Computed values

[PET-OMat-S (machine-learned potential)] ZrCrGe (zirconium chromium germanide) (space group P31m), neutral Zr vacancy, supercell size: 27 atoms, reference: pure elements: energy of formation = 3.7 eV
[HSE06 hybrid DFT] Sr3La3Si4 (strontium lanthanum silicide) (space group C2), neutral antisite Sr on the La sublattice (site 1 of 2), supercell size: 30 atoms, reference: pure elements (remark: doubtful: it includes the strain energy of another functional's geometry): energy of formation = 1.0 eV
[DFT-LDA] CsBaIrH6 (cesium barium iridium hydride) (space group F-43m), neutral interstitial Ba, supercell size: 72 atoms, reference: pure elements (remark: doubtful: it includes the strain energy of another functional's geometry): energy of formation = 1.5 eV
[DFT (PBEsol)] 6H hexagonal perovskite Ba3SrTa2O9, neutral Ba vacancy (12-fold site), supercell size: 30 atoms, reference: pure elements: energy of formation = 8.9 eV
[DFT-LDA] La6SiP2Se3 (space group C2/m), neutral interstitial H atom, supercell size: 36 atoms, reference: pure elements (remark: doubtful: it includes the strain energy of another functional's geometry): energy of formation = -0.4 eV
[DFT (PBEsol)] Au2Cu2Sn3Bi (space group P3m1), neutral C interstitial, 32-atom cell, from the pure elements (remark: doubtful): energy of formation = 3.8 eV
[MS0] InGa7Sb8 (indium gallium antimonide) (space group Pmm2), neutral Sb vacancy (site 6 of 6), supercell size: 32 atoms, reference: pure elements (remark: doubtful: it includes the strain energy of another functional's geometry): energy of formation = 3.1 eV
[r2SCAN meta-GGA] KMgCuS2 (potassium magnesium copper sulfide) (space group P2/c), neutral Cu vacancy, supercell size: 40 atoms, reference: pure elements: energy of formation = 1.5 eV